Simulation summary

r2SCAN+rVV10 run on Gd2Rh2Hg (P4/mbm) (remark: the magnetic order is undecided) finished: largest atomic moment = 7.02 μB, magnetisation = 0.00 T, size of the spin polarisation at Fermi level = 0.00 %, lead of parallel spins over the best other order = -2 meV per magnetic atom